[r²SCAN] Pt-Pb compound PtPb3 (#193): net magnetic moment μ = 0.0 Bohr magnetons per atom
[r²SCAN] RbSc(HPO3)2 (P-3m1): net magnetic moment μ = 0.0 Bohr magnetons per atom
[r2SCAN+rVV10] Ba-Ir-Pt-Ga compound Ba2IrPtGa2 (#99): net magnetic moment μ = 0.0 Bohr magnetons per atom
[r2SCAN+D4] germanium telluride (#166): net magnetic moment μ = 0.0 Bohr magnetons per atom
[GGA-PBE] Ba2Ru (Fm-3m): net magnetic moment μ = 0.0 Bohr magnetons per atom
[r²SCAN] YCaGeBr (#156): net magnetic moment μ = 0.0 Bohr magnetons per atom
[r²SCAN] ZnB2O4 (Pc): net magnetic moment μ = 0.0 Bohr magnetons per atom
[r2SCAN+U+rVV10] FeCa2O3Cl (#129): net magnetic moment μ = 0.0 Bohr magnetons per atom
[r²SCAN] Fe2AsS3 (#4): net magnetic moment μ = 0.0 Bohr magnetons per atom
[r2SCAN+rVV10] β-nickel diarsenide: net magnetic moment μ = 0.0 Bohr magnetons per atom
[r2SCAN+rVV10] Ca3PN (#62): net magnetic moment μ = 0.0 Bohr magnetons per atom
[r²SCAN] Cs3NaW2O8 (P-4): net magnetic moment μ = 0.0 Bohr magnetons per atom
[r²SCAN] Ac-Pt compound Ac2Pt (#62): net magnetic moment μ = 0.0 Bohr magnetons per atom
[GGA-PBE] Pt-Cu compound PtCu (#123): net magnetic moment μ = 0.0 Bohr magnetons per atom
[r²SCAN] La-Tb-Al compound LaTbAl4 (#216) (remark: 4f moments left out): net magnetic moment μ = 0.0 Bohr magnetons per atom
[r²SCAN] sodium barium calcium hydride (NaBa2CaH7) (#1): net magnetic moment μ = 0.0 Bohr magnetons per atom
[r²SCAN] scandium ruthenium phosphide (ScRuP) (#189): net magnetic moment μ = 0.0 Bohr magnetons per atom
[optB86b-vdW] cesium lithium oxide (CsLiO) (#64): net magnetic moment μ = 0.0 Bohr magnetons per atom
[GGA-PBEsol] silver tin chloride (Ag2SnCl6) (#162): net magnetic moment μ = 0.0 Bohr magnetons per atom
[r2SCAN+rVV10] MnBrCl (#14): net magnetic moment μ = 0.0 Bohr magnetons per atom
[r²SCAN] Re-Rh-Ir compound ReRh2Ir (#156): net magnetic moment μ = 0.0 Bohr magnetons per atom
[r2SCAN+rVV10] thallium oxychloride (#129): net magnetic moment μ = 0.0 Bohr magnetons per atom
[r2SCAN+rVV10] SnClF3 (#107): net magnetic moment μ = 0.0 Bohr magnetons per atom
[r2SCAN+rVV10] RbSnCl3 (R3c): net magnetic moment μ = 0.0 Bohr magnetons per atom